Computed values

## gas-phase dissociative electron attachment e⁻ + InF3(SMe2) → InF2(SMe2)⁻ + F
r²SCAN-D4//ωB97X-D3(BJ) results
remark: not checked against measurements
0 K thermochemical limit for the reaction: 2.17 eV

## β-Si3N4(0001) with 6.0 NH2 and 6.0 NH per nm², F atom (bonded to Si; F-Si 1.59 Å; one of 2 alike) of intact adsorbed SiF4, coverage 0.67 per nm²
r²SCAN+rVV10 results
perpendicular height above the outermost heavy atom of the adsorbate-free substrate: 2.9 Å

## gas-phase reaction PdCp(allyl) + NH3 → Pd(allyl)(NH2) + CpH
r²SCAN-D4//PBE0-D3(BJ) results
remark: not checked against measurements
reaction enthalpy ΔH_r at T = 298 K: 124.3 kJ/mol

## the reaction CH3OH* → CH2OH* + H* on Al-terminated RuAl(100)
rev-vdW-DF2 results
remark: this method missed its lab check
forward barrier E_a,fwd, referenced to the adsorbed reactant: 1.44 eV
transition-state energy referenced to the vapour-phase reactant: 0.67 eV

## HF-mediated Si–O bond scission in the SiO2 model cluster Si(OSiH3)F2-OSiH3 in water, no further explicit waters, etchant at 1 mol/L, associative path
B3LYP-D4/C-PCM results
remark: this method missed its lab check
free energy rise between the two structures that determine the ωB97M-V barrier (25 °C): 118.0 kJ/mol

## the gas-phase dissociative ionization e⁻ + GeMe3(NH2) → GeMe2(NH2) + CH3⁺ + 2 e⁻
ωB97M-V//ωB97X-D3(BJ) results
remark: not checked against measurements
0 K thermochemical limit for the reaction: 13.06 eV

## copper (Cu) [Fm-3m], free-standing wire, 1.02 nm across and running along [110],, longitudinal transport at 300 K, 18 atoms per period
r2SCAN results
remark: not checked against measurements
ballistic conductance G with a rigid -0.2 eV shift of the Fermi level: 12.4 G₀
ballistic conductance G with a rigid -0.1 eV shift of the Fermi level: 11.1 G₀
ballistic conductance G with a rigid +0.1 eV shift of the Fermi level: 11.2 G₀
ballistic conductance G with a rigid +0.2 eV shift of the Fermi level: 12.3 G₀

## clean Si(001)-(2×1) apart from the reaction site, reaction GeH3* → GeH2* + H* (decomposition of an adsorbed fragment; the group's H moves to a surface Si atom that is three or more bonds from its site, and its Ge atom bonds to a surface Si atom that is two bonds from its site) at the two atoms of one dimer (Si-GeH3 and Ge-H), slab model with a 2.36 nm² lateral cell
RPBE//r²SCAN+rVV10 results
remark: not checked against measurements; a bare dimer is flat rather than buckled in some state
best-site reaction energy to the product, among the sites sampled: -0.85 eV

## a-InGaZnO4 (cooling rate 3 K/ps), O atom (bonded to 2 Ga and 1 Zn; 2.77 Å from the defect) at an O vacancy holding one H (charge +1; as H on metal; the missing O was bonded to 1 In, 1 Ga and 2 Zn; nearest metals Ga at 1.9 Å, Zn at 2.1 Å, Zn at 2.5 Å, In at 2.6 Å and Ga at 3.5 Å)
HSE06 on r²SCAN geometries results
remark: such values missed their lab check; a learned potential made the glass
¹⁷O C_Q: 4.52 MHz

## gaseous InH3(NH2Me)
PBE0-D3(BJ) results
molecular dipole: 4.71 D
HOMO eigenvalue: -7.28 eV
computed HOMO–LUMO gap: 6.54 eV
ZPVE: 222.9 kJ/mol
standard molar entropy S°_m(298 K): 339 J/(mol K)
strongest infrared absorption peak, harmonic wavenumber: 1754 cm^-1

## gas-phase dissociation AuMe3(PMe3) → AuMe3 + PMe3
r²SCAN-D4//ωB97X-D3(BJ) results
remark: not checked against measurements
energy required to break the bond at T = 0 K: 1.88 eV

## reaction 2 Ni(CH2CHCH2)Cp(g) + SiCl4(g) + 8/5 H2(g) → Ni2Si(s) + 16/5 CpH(g) + 4 HCl(g)
CCSD(T) with measured sublimation enthalpies and rev-vdW-DF2's formation energy of the solid results
ΔH(298 K) of reaction: 1.55 eV

## w-Al0.75Sc0.25N with 4.17% of the anion sites occupied by C and 4.17% by O, unstressed, disorder represented by a single Al36Sc12C2N44O2 quasirandom cell
LDA results
remark: the same calculation in r2SCAN+rVV10 missed its lab check
thickness-mode electromechanical coupling coefficient kt²: 21.7 %

## H-elimination step cyclo[CH2CH2CH2CHCH]* → cyclo[CH2CH2CHCHCH]* + H* on an Ru(0001) slab
rev-vdW-DF2 results
remark: not checked against measurements
reaction energy at infinite separation of the adsorbed species: -0.39 eV

## a 4-atom Mo cluster on bare TiC(100), lowest form found, unreacted with the surface
RPBE results
remark: the same calculation in r2SCAN+rVV10 missed its lab check
energy gain per atom on clustering of isolated adatoms (positive if clustering is favorable): 1.14 eV
per-atom energy with the bulk metal as zero: 1.36 eV
binding energy per atom relative to free atoms (positive = bound): 4.29 eV
fragmentation energy into adsorbed clusters of 2 and 2 atoms: 2.76 eV

## AlN(10-10), with one OH on each top Al and one H on each top N, after adsorbing 1.1 HF per nm², periodic surface cell, 0.93 nm² in area
rev-vdW-DF2//r²SCAN+rVV10 results
remark: a rebuilt layer, which a real surface needn't reach; the starting surface has a lower form
vacuum level offset between the modified and unmodified surfaces (modified minus unmodified), referenced to the bulk-like region of the slab: -0.84 eV

## detachment of the C(CHCH3)CHCHCHCH ring from Rh(cyclo[C(CHCH3)CHCHCHCH])* on Rh(111), with both the ring and Rh remaining adsorbed
harmonic transition-state theory on RPBE//rev-vdW-DF2 results
log10 k_fwd (s⁻¹) at 200 °C: 8.1
log10 k_fwd (s⁻¹) at 300 °C: 8.9
log10 k_fwd (s⁻¹) at 400 °C: 9.4
log10 of the reverse rate coefficient in s⁻¹ per surface site at 300 °C, for unit coverages of the reacting species: 9.1

## substitutional hydrogen on an oxygen site, H_O, in amorphous indium gallium zinc oxide (In:Ga:Zn = 1:3:6), 0 charge state, H–Ga and H–Zn bond lengths 1.73 and 1.73 Å, shortest H···O distance 2.61 Å
r2SCAN results
remark: a learned potential made the glass
Bader charge of H: -0.43 e

## In2LiRh [Fm-3m], r2SCAN-optimized geometry
r²SCAN + Boltzmann transport with a constant relaxation time results
remark: this method missed its lab check on Hall coefficients for a constant mean free path
weak-field ordinary Hall coefficient at 295 K: 1.17 ×10⁻¹⁰ m³/C

## reaction 1/2 [Al(N(CH3)2)3]2(g) + RhCp(CO)2(g) → RhAl(s) + CpH(g) + 3 CH3NCH2(g) + 2 CO(g) + H2(g)
rev-vdW-DF2 results
remark: this method missed its lab check, putting depositions too far uphill
ΔE_el for the reaction: 4.50 eV
ΔG_rxn (200 °C, each gas at 1 bar): -0.12 eV
ΔG_rxn (300 °C, each gas at 1 bar): -0.96 eV
ΔG_rxn (400 °C, each gas at 1 bar): -1.79 eV

## Si2N2O (amorphous, surface groups per nm²: 1.7 NH2, 3.4 OH, 3.4 NH), etch step (*NH)2(*O)Si(OH) + HF(g) → (*NH)2(*O)SiF + H2O(g) (HF replacing OH), Si site with initial bond lengths Si-O 1.62, 1.66 Å and Si-N 1.70, 1.73 Å, breaking the 1.62 Å bond, 1.18 nm² cell
transition-state theory on rev-vdW-DF2//r²SCAN+rVV10 results
remark: r2SCAN+rVV10 missed its lab check on barriers; its edge-sharing tetrahedra may be unusually reactive; one patch of a glass that a learned potential made; one site of one small amorphous model; the surface is metastable, as it has a lower form
log base 10 of the number of barrier crossings per second per open site from the gas at 25 °C and 1 Torr: -8.3
log base 10 of the number of barrier crossings per second per open site from the gas at 250 °C and 1 Torr: -3.8
log base 10 of the number of barrier crossings per second per open site from the gas at 600 °C and 1 Torr: -1.3
log10(k/s⁻¹) for barrier crossing from the adsorbed state at 25 °C: -8.0
log10(k/s⁻¹) for barrier crossing from the adsorbed state at 250 °C: 0.7
log10(k/s⁻¹) for barrier crossing from the adsorbed state at 600 °C: 5.3

## aqueous conversion of [Zr(C2O4)(OH)3(H2O)]⁻ (distorted octahedral, singlet, ligand bound by 2 carboxyl O) to [Zr(C2O4)(OH)3(H2O)2]⁻ (pentagonal bipyramidal, singlet, ligand bound by 2 carboxyl O), balanced by liquid water; ligand, in any protonation state: oxalate
r²SCAN-D4/SMD//B3LYP-D4 with no outer waters results
remark: not checked against measurements
standard free energy change ΔG° at 25 °C: 23.2 kJ/mol

## wurtzite GaN with 33.3% In on the cation sublattice, (0001) thin film under +1% biaxial strain, one quasirandom Ga32In16N48 supercell, monodomain state
LDA results
remark: the same calculation in r2SCAN+rVV10 missed its lab check
effective d33 of a film clamped by its substrate, along the film normal: 3.52 pm/V

## m-hafnium dioxide, tin-vacancy pair (Sn_{Hf}–v_{O}), charge -1, spin 1/2, on the O site with 3 Hf at a mean 2.08 Å, about C1 symmetry, nucleus: O with 3 Hf at 2.08 to 2.14 Å, 2.89 Å from the atom with the most spin
HSE06 results
¹⁷O isotropic hyperfine coupling constant: -18.4 MHz
¹⁷O anisotropic HFCC A_aniso (A∥ = A_iso + 2A_aniso): -2.40 MHz
¹⁷O NQCC: 2.03 MHz
EFG asymmetry parameter η: 0.36
∫(ρ↑ − ρ↓) dV over the atom's Voronoi cell: 0.031 electrons
s contribution to the site's PAW-sphere spin magnetisation: 0.002 electrons